First-principles data

Cr2SbO6 in P42/mnm by r2SCAN -> maximum magnetic moment on an individual atom 2.11 Bohr magnetons, saturation magnetisation μ_0M_s 0.63 T, abs((N_↑ − N_↓)/(N_↑ + N_↓)) at E$_{F}$ 100 %, energy of the lowest non-ferromagnetic order relative to the ferromagnetic state 21 meV per magnetic atom
Ca$_{2}$ScRu$_{2}$ in I4/mmm by r2SCAN (remark: the magnetic order is undecided) -> maximum magnetic moment on an individual atom 0.33 Bohr magnetons, saturation magnetisation μ_0M_s 0.00 T, abs((N_↑ − N_↓)/(N_↑ + N_↓)) at E$_{F}$ 0.00 %, energy of the lowest non-ferromagnetic order relative to the ferromagnetic state -1 meV per magnetic atom
Co2Pt6B in Fm-3m by r2SCAN -> maximum magnetic moment on an individual atom 2.46 Bohr magnetons, saturation magnetisation μ_0M_s 0.00 T, abs((N_↑ − N_↓)/(N_↑ + N_↓)) at E$_{F}$ 0.00 %, energy of the lowest non-ferromagnetic order relative to the ferromagnetic state -11 meV per magnetic atom
Ni$_{3}$Ga in Pm$\bar{3}$m by r2SCAN -> maximum magnetic moment on an individual atom 0.38 Bohr magnetons, saturation magnetisation μ_0M_s 0.25 T, abs((N_↑ − N_↓)/(N_↑ + N_↓)) at E$_{F}$ 59 %, energy of the lowest non-ferromagnetic order relative to the ferromagnetic state 29 meV per magnetic atom; vs measured: Ni3Ga (Pm-3m): saturation moment per atom 0.029 μB (doped with 0.1 at.% Fe; printed per Fe atom, magnetization)
VCoP in P-62m by r2SCAN -> maximum magnetic moment on an individual atom 1.13 Bohr magnetons, saturation magnetisation μ_0M_s 0.00 T, abs((N_↑ − N_↓)/(N_↑ + N_↓)) at E$_{F}$ 0.00 %, energy of the lowest non-ferromagnetic order relative to the ferromagnetic state -13 meV per magnetic atom
MnSb2SiO6 in P-1 by r²SCAN+U -> maximum magnetic moment on an individual atom 4.08 Bohr magnetons, saturation magnetisation μ_0M_s 0.00 T, energy of the lowest non-ferromagnetic order relative to the ferromagnetic state -49 meV per magnetic atom
Cu$_{3}$O$_{4}$ in C2/m by r²SCAN+U+rVV10 -> maximum magnetic moment on an individual atom 0.56 Bohr magnetons, saturation magnetisation μ_0M_s 0.00 T, abs((N_↑ − N_↓)/(N_↑ + N_↓)) at E$_{F}$ 0.00 %, energy of the lowest non-ferromagnetic order relative to the ferromagnetic state -9 meV per magnetic atom
Bi$_{5}$Nb$_{2}$O$_{12}$ in C2/m by r2SCAN -> maximum magnetic moment on an individual atom 0.20 Bohr magnetons, saturation magnetisation μ_0M_s 0.00 T, energy of the lowest non-ferromagnetic order relative to the ferromagnetic state -13 meV per magnetic atom